Calculated properties

compound & symmetry & system & functional & remark & total energy with respect to the C2/m configuration with 71% unlike-atom pairs [meV per atom] \\
\hline
Cs1 Pd1 Rb1 Se2 & C2/m & ordering with C2/m symmetry, 36% of pairs unlike & r²SCANh & doubtful: it includes the strain energy of another functional's geometry & -4.963 \\